Simulation summary

Q: What does r²SCAN+rVV10//rev-vdW-DF2 give for NHNH adsorbed on the Mo(110) surface (remark: the same calculation in rev-vdW-DF2 missed its lab check on binding energies)?
A: The harmonic Gibbs free energy of adsorption at 10 Pa and 200 °C is -2.69 eV, the harmonic Gibbs free energy of adsorption at 10 Pa and 300 °C is -2.43 eV and the harmonic Gibbs free energy of adsorption at 10 Pa and 400 °C is -2.17 eV.

Q: What does r2SCAN give for an In atom (bonded to 5 O; 2.48 Å from the defect) at an O vacancy holding two H (charge 0; as two H on metals; the missing O was bonded to 4 Zn; nearest metals Zn at 1.9 Å, Zn at 2.0 Å, Zn at 2.1 Å, Zn at 2.1 Å and Zn at 3.7 Å) in a-In–Ga–Zn–O with cation ratio In:Ga:Zn = 1:1:4 (remark: such values missed their lab check, which had only other elements; a learned potential made the glass; includes a lasting rearrangement of the glass)?
A: The nuclear quadrupole interaction constant C_Q(¹¹⁵In) is 188 MHz and the quadrupole asymmetry parameter η is 0.62.